Calculated properties

| Formula | Space group | System | Method | Remark | Result |
|---|---|---|---|---|---|
| orthorhombic Ca1 Si1 | Cmcm, No. 63 | Ca vacancy (VCa) | PBEsol + dilute-defect thermodynamics with r2SCAN vibrations | the same calculation in r2SCAN missed its lab check on diffusion in compounds | log10 of the equilibrium concentration per lattice site at 400 °C (stoichiometric crystal) -11.3; log10 of the equilibrium concentration per lattice site at 400 °C (0.2 at.% excess Ca) -20.2; log10 of the equilibrium concentration per lattice site at 400 °C (0.2 at.% excess Si) -6.2 |
| RuSi | Pm-3m | Ru on Si's site | PBEsol + dilute-defect thermodynamics with r2SCAN vibrations | not checked against measurements | log10 of the equilibrium concentration per lattice site at 400 °C (stoichiometric crystal) -28.1; log10 of the equilibrium concentration per lattice site at 400 °C (0.2 at.% excess Ru) -21.6; log10 of the equilibrium concentration per lattice site at 400 °C (0.2 at.% excess Si) -34.6 |
| monoclinic Al1 Cu1 | C2/m, No. 12 | Al vacancy (VAl), Wyckoff multiplicity 2, site symmetry 2/m, β = 125° | PBEsol + dilute-defect thermodynamics with r2SCAN vibrations | the same calculation in r2SCAN missed its lab check on diffusion in compounds | log10 of the equilibrium concentration per lattice site at 400 °C (stoichiometric crystal) -8.3; log10 of the equilibrium concentration per lattice site at 400 °C (0.2 at.% excess Al) -8.9; log10 of the equilibrium concentration per lattice site at 400 °C (0.2 at.% excess Cu) -7.8 |
| cubic Ni1 Si2 | Fm-3m, No. 225 | Si-on-Ni antisite (SiNi) | RPBE + dilute-defect thermodynamics with r2SCAN vibrations | not checked against measurements; which defect holds an off-stoichiometry is unsure | log10 of the equilibrium concentration per lattice site at 400 °C (stoichiometric crystal) -7.3; log10 of the equilibrium concentration per lattice site at 400 °C (0.2 at.% excess Ni) -10.2; log10 of the equilibrium concentration per lattice site at 400 °C (0.2 at.% excess Si) -3.4 |